Computed values

Q: What does r2SCAN give for an O atom (bonded to 2 In and 2 Ga; 3.19 Å from the defect) at an O vacancy (charge 0; the missing O was bonded to 2 In and 1 Ga; nearest metals In at 1.6 Å, Ga at 1.8 Å, In at 2.7 Å, Ga at 3.0 Å and Ga at 3.3 Å) in amorphous ternary oxide containing indium and gallium in a mole ratio of 1 to 2 (remark: such values missed their lab check; a learned potential made the glass)?
A: The quadrupole coupling C_Q of ¹⁷O is 2.71 MHz and the field-gradient asymmetry η is 0.60.

Q: What does r2SCAN give for an O atom (of a hydroxyl; neighbours Ga at 1.86 Å (which has 4 O), Zn at 2.07 Å (5 O); H at 0.969 Å; 0.97 Å from the defect) at interstitial H (charge -1; as a hydroxyl; nearest metals Ga at 2.3 Å, Zn at 2.5 Å, Zn at 3.0 Å, In at 3.2 Å and Zn at 3.4 Å) in amorphous indium gallium zinc oxide with an atomic ratio of In:Ga:Zn = 1:3:2 (remark: such values missed their lab check; a learned potential made the glass; metals trap two of the electrons, and in HSE06 such forms are almost never as stable as charge +1)?
A: The quadrupole coupling C_Q of ¹⁷O is 7.73 MHz and the field-gradient asymmetry η is 0.78.

Task: estimate the HSE06 on r2SCAN geometries result for an O atom (bonded to 4 Zn; 3.89 Å from the defect) at interstitial H (charge -1; as H on metal; nearest metals Zn at 1.7 Å, Zn at 1.7 Å, Ga at 2.9 Å, Zn at 3.2 Å and Zn at 3.2 Å) in amorphous ternary oxide containing gallium and zinc in a mole ratio of 1 to 5 (remark: such values missed their lab check; a learned potential made the glass; usually not the lowest form at this charge).
Answer: quadrupole coupling C_Q of ¹⁷O -1.78 MHz

Q: What does LAK on r2SCAN geometries give for an O atom (bonded to 2 In and 2 Zn; 3.47 Å from the defect) at interstitial H (charge +1; as a hydroxyl; nearest metals Zn at 2.5 Å, Zn at 2.5 Å, Zn at 2.5 Å, In at 2.7 Å and In at 2.8 Å) in amorphous ternary oxide containing indium and zinc in a mole ratio of 1 to 1 (remark: such values missed their lab check; a learned potential made the glass; includes a lasting rearrangement of the glass)?
A: The quadrupole coupling C_Q of ¹⁷O is 1.64 MHz.

Q: What does LAK on r2SCAN geometries give for an O atom (bonded to 4 In; 3.06 Å from the defect) at an O vacancy holding one H (charge -1; as H on metal; the missing O was bonded to 2 In and 2 Zn; nearest metals In at 1.7 Å, In at 2.0 Å, Zn at 2.3 Å, Zn at 2.9 Å and Ga at 3.6 Å) in amorphous indium gallium zinc oxide with an atomic ratio of In:Ga:Zn = 5:1:3 (remark: such values missed their lab check; a learned potential made the glass; it may ionize in a larger cell; metals trap two of the electrons, and in HSE06 such forms are almost never as stable as charge +1)?
A: The quadrupole coupling C_Q of ¹⁷O is -2.29 MHz.

Task: estimate the HSE06 on r2SCAN geometries result for an O atom (bonded to 3 Ga; 3.60 Å from the defect) at interstitial H (charge +1; as a hydroxyl; nearest metals Ga at 2.4 Å, Ga at 2.4 Å, Ga at 2.6 Å, Ga at 2.9 Å and Ga at 2.9 Å) in amorphous ternary oxide containing gallium and zinc in a mole ratio of 2 to 1 (remark: such values missed their lab check; a learned potential made the glass; includes a lasting rearrangement of the glass).
Answer: quadrupole coupling C_Q of ¹⁷O 4.00 MHz

Q: What does HSE06 on r2SCAN geometries give for an O atom (bonded to 1 In, 1 Ga and 1 Zn; 3.21 Å from the defect) at an O vacancy holding two H (charge +2; as one H on metal and a hydroxyl; the missing O was bonded to 2 In and 2 Ga; nearest metals Ga at 1.7 Å, In at 2.3 Å, In at 2.4 Å, Ga at 2.6 Å and In at 3.5 Å) in amorphous indium gallium zinc oxide with an atomic ratio of In:Ga:Zn = 3:2:1 (remark: such values missed their lab check; a learned potential made the glass)?
A: The quadrupole coupling C_Q of ¹⁷O is 4.52 MHz.

Q: What does LAK on r2SCAN geometries give for an O atom (bonded to 1 In, 1 Ga and 2 Zn; 2.81 Å from the defect) at an O vacancy (charge 0; the missing O was bonded to 1 In and 2 Zn; nearest metals Zn at 1.6 Å, Zn at 1.6 Å, In at 2.1 Å, Zn at 2.8 Å and In at 3.0 Å) in amorphous In-Ga-Zn oxide (In:Ga:Zn = 1:1:2) (remark: such values missed their lab check; a learned potential made the glass; the sign means little, as η is near 1)?
A: The quadrupole coupling C_Q of ¹⁷O is -3.31 MHz.